Calculated properties

Experimentally, RbTiPO5 (Pna21) at ambient pressure has a refractive index of 1.773 (single crystal, middle principal value). According to GGA-PBEsol, RTP (RbTiPO₅) (P = 5 GPa) has a lowest zone-center optical phonon frequency (negative if imaginary) of 47.60 cm-1, a mean clamped-ion dielectric constant of 3.822 and a long-wavelength index of refraction (isotropic average) of 1.955.
At the r2SCAN meta-GGA level, YFeC2 in P4/nmm (remark: doubtful) shows a lowest zone-center optical phonon frequency (negative if imaginary) of 106.3 cm-1.